DFT results

[DFT-r2SCAN] Ti2Si3C5 (space group I-4m2): mean electron effective mass = 0.45 electron masses